crystal & case & functional & remark & E_HOMO − E_HOMO(polar Pca2_1 film), anion-aligned [eV] & conduction band minimum relative to that of the polar Pca21 film (aligned at the anions) [eV] \\
\hline
Pca2₁ Hf0.5Zr0.5O2 with 12.5% Gd on cation sites, compensated by vacancies on 3.12% of O sites & on a (111) polar-phase template at +2% epitaxial strain, in its own energetically favored orientation, one Hf14Zr14Gd4O62 quasirandom configuration & HSE06 on r2SCAN+rVV10 geometries & not checked against measurements; the polar phase is strongly distorted; the best-oriented polar phase is strongly distorted; 4f levels left out & 0.00 & 0.00 \\